Ni4AgIn (space group F-43m), Au_Ag, 1 in 4 by DFT (r2SCAN) (remark: not the ground state; doubtful) -> substitution energy E_sub -0.2 eV
open-framework Si (Si24), Na_Si (site 2 of 3), 1 in 36 by DFT (r2SCAN) -> substitution energy E_sub 2.9 eV